YFeO2(AsO4) [P-1] by r²SCAN+U+rVV10 -> formation energy -2.14 eV per atom
Ge6AsTe6Br3 [R3m] by vdW-DF-cx -> formation energy -0.04 eV per atom
manganese palladium hydride MnPd4H [Cmmm] by DFT (r2SCAN) -> formation energy -0.28 eV per atom
manganese zinc gallium phosphide MnZn2Ga2P4 [P-421m] by r²SCAN+rVV10 -> formation energy -0.42 eV per atom
Mn13O16(PO4)2 [I4122] by r²SCAN+U -> formation energy -2.12 eV per atom
Zr2CoRh5 intermetallic [P4/mmm] by DFT (r2SCAN) -> formation energy -0.65 eV per atom
rubidium strontium beryllium hydride Rb2SrBeH6 [P21] by DFT (r2SCAN) -> formation energy -0.42 eV per atom
magnesium gallium oxide Mg3Ga2O4 [P-3m1] by DFT (r2SCAN) -> formation energy -2.21 eV per atom